Calculated properties

[r²SCAN+U] Cd2Fe(PO4)2 (P-1): electric field gradient V_zz at Cd = 5.74 ×10²¹ V/m², electric field gradient asymmetry η at the cadmium nucleus = 0.95, electric field gradient V_zz at Fe = -3.06 ×10²¹ V/m², electric field gradient asymmetry η at the iron nucleus = 0.89, electric field gradient V_zz at P = -1.76 ×10²¹ V/m², electric field gradient asymmetry η at the phosphorus nucleus = 0.42
[r²SCAN] CoAl2Si2 (C2/m, No. 12): electric field gradient V_zz at Co = 1.78 ×10²¹ V/m², electric field gradient asymmetry η at the cobalt nucleus = 0.03, magnitude of C_Q(Co) = 18.1 MHz, highest ν_NQR(Co) = 3.88 MHz
[r²SCAN+rVV10] La6GaTe5 (C2/m, No. 12): electric field gradient V_zz at Ga = 0.36 ×10²¹ V/m², electric field gradient asymmetry η at the gallium nucleus = 0.88, magnitude of C_Q(Ga) = 1.50 MHz, highest ν_NQR(Ga) = 0.843 MHz
[r²SCAN] Ni2Pd6Cu3 (P-1): electric field gradient V_zz at Ni = 0.89 ×10²¹ V/m², electric field gradient asymmetry η at the nickel nucleus = 0.33, magnitude of C_Q(Ni) = 3.50 MHz, highest ν_NQR(Ni) = 1.78 MHz